First-principles data

[rev-vdW-DF2//r²SCAN+rVV10] hydroxylated α-cristobalite SiO2(101) with 4.9 single silanols per nm², reaction O-Hf(OEt)3* → O-Hf(OH)(OEt)2* + CH2=CH2 (alkene elimination; following O-H* + Hf(OEt)4 → O-Hf(OEt)3* + EtOH; the grafted Hf is bonded to one O and one OH of the surface), in-plane supercell area 1.63 nm² (remark: not checked against measurements): activation barrier (from an intermediate) = 2.05 eV, reverse barrier (from the adsorbed products) = 1.03 eV